Computed values

We ran HISS on a near-interface oxygen interstitial in SiO2/4H-SiC(11-20) (z = 0.0 Å into a-SiO2 (z = 0 at interface 1), nearest bonded atoms 3 Si at q = +2 and 2 Si at q = -2) (remark: one site in one model; includes a wider rearrangement of the stack; the defect moves or rebonds away from this site; its depth differs with its charge; the same calculation in HSE06 missed its lab check) and found that its effective correlation energy U (negative for negative-U behavior), charge state +1 is -0.72 eV and its effective correlation energy U (negative for negative-U behavior), charge state 0 is 3.09 eV.